First-principles data

Task: estimate the DFT (r2SCAN) result for RbNbB2O6 (Pna2_1, No. 33).
Answer: calculated Eg 4.0 eV